Simulation summary

According to rev-vdW-DF2//r²SCAN+rVV10, SiH3(NiPr2) adsorbed on CH3-terminated Si(111), with one CH3 on each top Si atom (coverage 0.87 per nm², intact) (remark: not checked against measurements) has an E_slab+ads − E_slab − E_ads,free of -0.39 eV.

According to ωB97M-V/SMD//B3LYP-D4 with no outer waters, [Ir(OH)2(H2O)4]²⁺ dissolved in water (octahedral, doublet) has a lowest Ir–OH WBI of 0.81, a maximum Ir–OH Wiberg bond index of 0.82, a lowest Ir–OH2 Wiberg bond index of 0.31 and a maximum iridium–water bond order (Wiberg) of 0.39.

According to r²SCAN+rVV10, a surface Ru atom (bonded to H, 6 Al and 4 Ru, and to 2 C of the adsorbate; 0.2 Å above the adsorbate-free surface's top heavy atom; one of 2 alike) beside reacted GaEt3 (split into C2H5Ga (on Al and Ru) and 2 × C2H5 (on Ru)) on bare RuAl(110) (coverage 1.00 per nm²) (remark: other products may be lower) has a d_max(Ru–C_ads) of 2.35 Å.

According to PBEsol, polar orthorhombic (Pca21) Hf0.5Zr0.5O2 with Ge on 6.25% of the cation sites ((001) film at -3% biaxial strain, one quasi-random Hf15Zr15Ge2O64 cell) (remark: not checked against measurements) has an a of 5.109 Å, a lattice constant b of 4.864 Å and a unit-cell parameter c of 5.158 Å.

At the r²SCAN + Boltzmann transport level, Ir-terminated IrAl(111) surface, CsCl structure type, atomically flat and clean (primitive surface cell) (remark: this method missed its lab check on pure metals) shows a fraction of drift momentum lost in surface scattering, 1 - p (0 if specular) of 0.691, a Δρ·d per surface, thick-film limit of 30.03 μΩ cm nm, a diffuse scattering fraction 1 - p before relaxation (0 for specular scattering) of 0.690 and a dρ/d(1/t) per surface in the thick-film limit for specularity parameter p = 0 of 43.47 μΩ cm nm.

At the vdW-DF2 level, C2H2 adsorbate on a clean NiSi(010) substrate, space group Pnma (No. 62, standard setting), b shortest (coverage 0.89 per nm², intact) (remark: not checked against measurements; the thin slab distorts; the surface is metastable, as it has a lower form) shows an E_slab+ads − E_slab − E_ads,free of -2.15 eV.

According to LDA on PBEsol geometries, YSi with an amorphous structure (melt-quenched) (remark: a learned potential made the glass) has a Fermi-level density of states of 0.62 states/(eV atom) and an energy above the Cmcm crystal of 0.286 eV/atom.

According to r²SCAN+rVV10, polar o-HfO2 with 3.12% of the cations replaced by Sr and 1.56% of the O sites left vacant as compensation ((111) film at +2% biaxial strain, one quasi-random Hf31SrO63 cell, uniform polarization reversal with oxygen crossing the cation planes, through Pbcm) has a mean anion travel with respect to the cation sublattice of 0.739 Å and a mean effective charge of an anion over its switching displacement of -2.04 e.

According to r²SCAN with semicore states, an O atom (bonded to 1 In, 2 Ga and 1 Zn at 1.89 to 2.46 Å) in a-InGaZnO (In:Ga:Zn = 2:1:2) (defect-free, quenched sample 4) (remark: such values missed their lab check; a learned potential made the glass) has a C_Q (e²qQ/h) of ¹⁷O of 3.73 MHz.

At the r²SCAN level, hydrogen interstitial (H_i) in amorphous In-Ga oxide with In:Ga = 2:1 (charge +1, as a hydroxyl whose O is bonded to In at 2.20 Å, In at 2.20 Å, In at 2.48 Å, with the next O 1.83 Å from H) (remark: a learned potential made the glass; this method's wavenumbers just missed their lab check) shows a harmonic wavenumber of the O–H stretching mode of 3288 cm-1, a d(O–H) of 0.989 Å and a net charge on H by Bader partitioning of 0.61 e.

At the HSE06 on r²SCAN geometries level, an In atom (bonded to 6 O at 2.09 to 2.36 Å) in a-InGaZnO4 (cooling rate 270 K/ps) (defect-free, quenched sample 7) (remark: such values missed their lab check, which had only other elements; a learned potential made the glass) shows a nuclear quadrupole interaction constant C_Q(¹¹⁵In) of 115 MHz.

According to r²SCAN+rVV10, neighbouring Sb_B + V_N pair in unsupported monolayer h-BN (remark: depends on the cell's size; a lower bound, as the guest's own compounds aren't counted; not checked against measurements) has an E_form (neutral, B-rich, solid Sb reservoir) of 6.35 eV and an E_form (neutral, N-rich, solid Sb reservoir) of 6.35 eV.

According to optB88-vdW//rev-vdW-DF2, the reaction MoO* → Mo* + O* on Mo(321) (remark: the same calculation in rev-vdW-DF2 missed its lab check) has a reaction barrier measured from the adsorbed reactant of 0.58 eV.

At the r²SCAN+rVV10 level, monolayer MoS2, after replacing 5.7 S per nm² by Cl (1.40 nm² cell) (remark: a rebuilt layer, which a real surface needn't reach) shows a Bader charge state (average net charge) of newly added Cl attached to 3 Mo of -0.59 e and a d(Cl-Mo), mean for added Cl bonded to 3 Mo of 2.528 Å.

At the rev-vdW-DF2 level, an ordered monolayer of the phosphonic acid C12H27O3P (R-PO(OH)2 → RPO3H* + ½ H2, R = dodecyl) on bare W(110) surface (4.04 molecules per nm², 2 per cell) (remark: this kind of calculation missed its lab check; such tilts were far too large) shows an average tail tilt angle from the surface normal of 44 deg.

According to HSE06 ΔSCF on r²SCAN geometries, a Ga atom (with a share of the trapped electrons; neighbours O at 1.90, 1.93, 2.08 and 2.19 Å; nearest metal Ga at 2.42 Å; 1.79 Å from the defect) at an O vacancy (charge 0; the missing O was bonded to 3 Ga; nearest metals Ga at 1.3 Å, Ga at 1.8 Å, Ga at 1.9 Å, Ga at 3.2 Å and Ga at 3.4 Å) in amorphous form of Ga2O3 (remark: not checked against measurements; a learned potential made the glass; includes a lasting rearrangement of the glass) has an EB(Ga 2p) − ⟨EB(Ga 2p, defect-free film)⟩ of -0.18 eV.

According to r²SCAN, a Ga atom (neighbours O at 1.82, 1.83, 1.86 and 1.90 Å; nearest metal Ga at 3.10 Å; 4.42 Å from the defect) at an O vacancy holding one H (charge 0; as H on metal; the missing O was bonded to 2 Ga and 1 Zn; nearest metals Ga at 1.6 Å, Ga at 1.9 Å, Zn at 2.5 Å, Zn at 3.0 Å and Zn at 3.3 Å) in amorphous Ga-Zn oxide (Ga:Zn = 1:1) (remark: a learned potential made the glass; this form is never the stable one in HSE06) has a site-projected s spin magnetisation (PAW sphere) of 0.001 electrons, an on-site p spin magnetisation within the PAW radius of 0.001 electrons and an atomic d spin population ρd within the PAW radius of 0.001 electrons.

According to RPBE//rev-vdW-DF2, the surface reaction RuO2_ads → RuO_ads + O_ads on Ru(0001) with 3.9 × 10¹⁴ cm⁻² of preadsorbed O (1.02 nm² cell) (remark: the layer rearranges into a higher form than its reference, and a lower one may exist) has a reaction barrier measured from the adsorbed reactant of 0.62 eV and a transition-state energy relative to the separately adsorbed products of 0.60 eV.

At the B3LYP-D4/C-PCM with 12 explicit outer waters level, the [WO2(C2H5O2)(OH)(H2O)] species in an aqueous medium (octahedral, singlet, ligand bound by 1 alcohol O and 1 alcohol OH, protonated at coordinated alcohol O; ligand, in any protonation state: ethylene glycol) shows a H-bond count with outer waters (solute as acceptor) of 4.

At the r²SCAN ΔSCF level, a vacancy–phosphorus defect pair (v(Si)–P(Si)) in α-quartz SiO2 in P3221 (charge -3, atom: O with 1 P at 1.46 Å, 1.5 Å from the defect) (remark: such values missed their lab check) shows a final-state term of the O 1s CLS (referenced to the defect-free bulk) of -0.25 eV.

According to HSE06 on r²SCAN+rVV10 geometries, rock salt GaN with Zn on 25% of the cation sites and Zr on 25% of the cation sites (stress-free, one quasi-random Ga24Zn12Zr12N48 cell) (remark: not checked against measurements) has a valence band offset relative to the wurtzite phase (anion-aligned) of -0.05 eV and a CBO with respect to the wurtzite phase (anion-aligned, positive if higher than in wurtzite) of -0.07 eV.

According to r²SCAN+rVV10 in VASP, CH3COOH(ads) on clean Ir(111) (coverage 0.98 per nm², intact) (remark: this method missed its lab check) has an E_slab+ads − E_slab − E_ads,free of -0.99 eV.

According to r²SCAN+rVV10 on r²SCAN geometries, an extra Cu atom in organosilicate glass (SiCOH) with CH2 as a quarter of its bridges (charge +1, mean over cells) (remark: not checked against measurements; the glass is a bond-switching model) has an Em (10 Å, from lowest-energy site) of 0.79 eV.

At the HSE06-D3(BJ) on r²SCAN+rVV10 geometries level, a bilayer of α-In2Se3-type Ga2Se3 (fourfold side down) in AbBcA AcCbA stacking (sites lettered from the bottom, anions in capitals) (remark: not checked against measurements; sensitive to the layer spacing, which this method didn't relax) shows an energy relative to AbBcA BaAcB stacking of 119.79 meV per unit cell.